1. BeS in P-3m1, No. 164: HSE06+D3 Hill shear modulus 21.18 GPa, E_VRH 53.96 GPa, elastic constant C11 174.4 GPa, elastic constant C12 48.01 GPa, elastic constant C13 4.47 GPa, elastic constant C33 29.65 GPa
2. chalcopyrite SnCdAs2: GGA-PBEsol Hill shear modulus 24.25 GPa, E_VRH 63.52 GPa, elastic constant C11 76.93 GPa, elastic constant C12 45.43 GPa, elastic constant C13 45.21 GPa, elastic constant C33 75.69 GPa [experimental value: Young's modulus = 75 GPa]
3. Pd3Y2Mg in P4/mmm, No. 123: MACE-MPA-0 (machine-learned potential) Hill shear modulus 32.72 GPa, E_VRH 86.96 GPa, elastic constant C11 110.1 GPa, elastic constant C12 70.64 GPa, elastic constant C13 65.25 GPa, elastic constant C33 142.9 GPa
4. IrB2 in Pmmn, No. 59: MACE-MPA-0 (machine-learned potential) (remark: doubtful: it relaxed to a cell whose proportions differ from the given one's by over 8%) Hill shear modulus 122.6 GPa, E_VRH 321.7 GPa, ν_VRH 0.312, speed of sound (longitudinal, polycrystalline) 5.969 km s⁻¹, speed of sound (shear waves, polycrystal) 3.121 km s⁻¹, elastic-constant Debye temperature T_D 492.5 K
5. MoCl4 in C2/m: r²SCAN+rVV10 Hill shear modulus 11.50 GPa, E_VRH 29.45 GPa, ν_VRH 0.280
6. Zn3HgSTe3 in P3m1, No. 156: GGA-PBEsol Hill shear modulus 19.47 GPa, E_VRH 51.75 GPa, elastic constant C11 73.41 GPa, elastic constant C12 38.31 GPa, elastic constant C13 32.94 GPa, elastic constant C33 101.0 GPa
7. Cd3ZnPt4La3 in Cm, No. 8: PET-OMAD-S (machine-learned potential) Hill shear modulus 14.93 GPa, E_VRH 42.43 GPa, maximum phonon frequency at Γ (simulation cell) 173.5 cm-1, ΔE_mix vs. Immm La3Pt4Zn4 and Immm La3Pt4Cd4 3.369 meV/atom, ν_VRH 0.421, speed of sound (longitudinal, polycrystalline) 3.159 km s⁻¹
8. Sr2BiSbO6 in R3: GGA-PBEsol Hill shear modulus 40.76 GPa, E_VRH 107.9 GPa, elastic constant C11 182.4 GPa, elastic constant C12 114.1 GPa, elastic constant C13 61.92 GPa, elastic constant C33 121.0 GPa
9. ordered NiGe0.25Si0.75 in Cmc2_1, No. 36: MACE-MPA-0 (machine-learned potential) Hill shear modulus 70.38 GPa, E_VRH 183.6 GPa, ν_VRH 0.304
10. Ga2V8C3N3 in P-3m1, No. 164: PET-MAD-S 1.6 (machine-learned potential) Hill shear modulus 127.5 GPa, E_VRH 314.1 GPa, elastic constant C11 344.3 GPa, elastic constant C12 107.7 GPa, elastic constant C13 123.2 GPa, elastic constant C33 362.4 GPa
11. BaMgAgGe2 in I-4m2: PET-OMAD-S (machine-learned potential) Hill shear modulus 36.02 GPa, E_VRH 88.39 GPa, elastic constant C11 99.34 GPa, elastic constant C12 23.59 GPa, elastic constant C13 37.19 GPa, elastic constant C33 91.09 GPa
12. BaSrSe2O8 in R-3: SevenNet-0 (machine-learned potential) Hill shear modulus 15.48 GPa, E_VRH 40.91 GPa, elastic constant C11 62.15 GPa, elastic constant C12 35.37 GPa, elastic constant C13 28.99 GPa, elastic constant C33 42.85 GPa
13. Pt2CoFe in Pmmm, No. 47: EAM (force field) Hill shear modulus 61.55 GPa, E_VRH 169.2 GPa, ν_VRH 0.374, speed of sound (longitudinal, polycrystalline) 4.333 km s⁻¹, speed of sound (shear waves, polycrystal) 1.942 km s⁻¹, elastic-constant Debye temperature T_D 278.5 K
14. PdBiAs in P213: PET-MAD-S 1.6 (machine-learned potential) Hill shear modulus 31.31 GPa, E_VRH 84.12 GPa, elastic constant C11 135.9 GPa, elastic constant C12 66.44 GPa, elastic constant C44 29.22 GPa, ν_VRH 0.344
15. Mg2CdO3 in C2/c: GGA-PBEsol Hill shear modulus 84.09 GPa, E_VRH 212.9 GPa, ν_VRH 0.266, speed of sound (longitudinal, polycrystalline) 6.984 km s⁻¹, speed of sound (shear waves, polycrystal) 3.945 km s⁻¹, elastic-constant Debye temperature T_D 592.7 K
16. VHf6As2 in P-62m, No. 189: PET-MAD-S 1.6 (machine-learned potential) Hill shear modulus 61.88 GPa, E_VRH 159.7 GPa, elastic constant C11 205.2 GPa, elastic constant C12 103.3 GPa, elastic constant C13 92.28 GPa, elastic constant C33 164.7 GPa
17. AlTi3O in Cmcm, No. 63: SevenNet-l3i5 (machine-learned potential) Hill shear modulus 49.66 GPa, E_VRH 132.8 GPa, ν_VRH 0.337, speed of sound (longitudinal, polycrystalline) 6.762 km s⁻¹, speed of sound (shear waves, polycrystal) 3.354 km s⁻¹, elastic-constant Debye temperature T_D 464.6 K
18. Ga3In2As2Sb3 in Imm2, No. 44: GGA-PBEsol Hill shear modulus 27.53 GPa, E_VRH 70.30 GPa, ν_VRH 0.277, estimated Vickers hardness (empirical correlation) 4.157 GPa, speed of sound (longitudinal, polycrystalline) 4.000 km s⁻¹, speed of sound (shear waves, polycrystal) 2.221 km s⁻¹
19. LuRbPo2 in R-3m, No. 166: GGA-PBEsol (remark: doubtful: it relaxed to a cell whose proportions differ from the given one's by over 8%) Hill shear modulus 16.21 GPa, E_VRH 40.55 GPa, ν_VRH 0.251, speed of sound (longitudinal, polycrystalline) 2.546 km s⁻¹, speed of sound (shear waves, polycrystal) 1.468 km s⁻¹, elastic-constant Debye temperature T_D 145.0 K
20. GaNi2Y in P6_3/mmc, No. 194: MACE-MPA-0 (machine-learned potential) Hill shear modulus 45.26 GPa, E_VRH 115.5 GPa, elastic constant C11 171.9 GPa, elastic constant C12 77.43 GPa, elastic constant C13 46.99 GPa, elastic constant C33 113.0 GPa
21. Tl4In3GaC6 in Pm: PET-MAD-S 1.6 (machine-learned potential) Hill shear modulus 34.58 GPa, E_VRH 90.93 GPa, maximum phonon frequency at Γ (simulation cell) 608.2 cm-1, ν_VRH 0.315, speed of sound (longitudinal, polycrystalline) 3.835 km s⁻¹, speed of sound (shear waves, polycrystal) 1.994 km s⁻¹
22. Ni4TiZrHfP4 in Pm, No. 6: SevenNet-0 (machine-learned potential) Hill shear modulus 59.21 GPa, E_VRH 158.5 GPa, maximum phonon frequency at Γ (simulation cell) 385.8 cm-1, ν_VRH 0.338, speed of sound (longitudinal, polycrystalline) 5.846 km s⁻¹, speed of sound (shear waves, polycrystal) 2.889 km s⁻¹
23. Ca6SbP5 in P31m, No. 157: PET-OMat-S (machine-learned potential) Hill shear modulus 25.75 GPa, E_VRH 65.63 GPa, maximum phonon frequency at Γ (simulation cell) 360.2 cm-1, ΔE_mix vs. P-62m CaP and P-62m CaSb 36.91 meV/atom, ν_VRH 0.275, speed of sound (longitudinal, polycrystalline) 5.460 km s⁻¹
24. Cu4MgP2 in P4_2/mnm, No. 136: MACE-MPA-0 (machine-learned potential) Hill shear modulus 33.23 GPa, E_VRH 90.07 GPa, elastic constant C11 150.7 GPa, elastic constant C12 81.08 GPa, elastic constant C13 83.32 GPa, elastic constant C33 138.6 GPa
25. ordered LaSe0.25S0.75 in Pm-3m, No. 221: PET-OMat-S (machine-learned potential) Hill shear modulus 30.07 GPa, E_VRH 80.00 GPa, maximum phonon frequency at Γ (simulation cell) 234.3 cm-1, ΔE_mix vs. Fm-3m LaS and Fm-3m LaSe 15.11 meV/atom, ν_VRH 0.330, speed of sound (longitudinal, polycrystalline) 4.523 km s⁻¹
26. SnZn2Ag4SiO8 in P1, No. 1: SevenNet-0 (machine-learned potential) Hill shear modulus 17.44 GPa, E_VRH 48.84 GPa, maximum phonon frequency at Γ (simulation cell) 845.4 cm-1, ΔE_mix vs. Pc Ag2ZnSiO4 and Pc Ag2ZnSnO4 6.409 meV/atom, ν_VRH 0.400, speed of sound (longitudinal, polycrystalline) 4.185 km s⁻¹
27. ZnCuPtTa in F-43m, No. 216: PET-MAD-S 1.6 (machine-learned potential) Hill shear modulus 54.92 GPa, E_VRH 149.2 GPa, elastic constant C11 208.2 GPa, elastic constant C12 158.2 GPa, elastic constant C44 92.30 GPa, ν_VRH 0.358
28. AgCu5Ti4 in Cmmm, No. 65: EAM (force field) (remark: doubtful: it relaxed to a cell whose proportions differ from the given one's by over 8%) Hill shear modulus 28.55 GPa, E_VRH 78.87 GPa, maximum phonon frequency at Γ (simulation cell) 272.8 cm-1, ν_VRH 0.381, speed of sound (longitudinal, polycrystalline) 4.653 km s⁻¹, speed of sound (shear waves, polycrystal) 2.039 km s⁻¹
29. CrGaInScO6 in R3, No. 146: PET-OMat-S (machine-learned potential) Hill shear modulus 78.56 GPa, E_VRH 205.1 GPa, elastic constant C11 297.1 GPa, elastic constant C12 140.3 GPa, elastic constant C13 115.8 GPa, elastic constant C33 251.5 GPa
30. Au2CsP in Cmcm, No. 63: MACE-MPA-0+D3(BJ) (machine-learned potential) Hill shear modulus 9.60 GPa, E_VRH 25.86 GPa, ν_VRH 0.347, speed of sound (longitudinal, polycrystalline) 2.360 km s⁻¹, speed of sound (shear waves, polycrystal) 1.142 km s⁻¹, elastic-constant Debye temperature T_D 121.0 K
31. GaPt2Si in P2_1/m, No. 11: PET-MAD-S 1.6 (machine-learned potential) Hill shear modulus 60.41 GPa, E_VRH 159.2 GPa, ν_VRH 0.318, speed of sound (longitudinal, polycrystalline) 4.177 km s⁻¹, speed of sound (shear waves, polycrystal) 2.159 km s⁻¹, elastic-constant Debye temperature T_D 287.8 K
32. Hg3Au2Y2 in C2/m, No. 12: PET-MAD-S 1.6 (machine-learned potential) Hill shear modulus 17.21 GPa, E_VRH 47.74 GPa, maximum phonon frequency at Γ (simulation cell) 143.3 cm-1, ν_VRH 0.387, speed of sound (longitudinal, polycrystalline) 2.768 km s⁻¹, speed of sound (shear waves, polycrystal) 1.188 km s⁻¹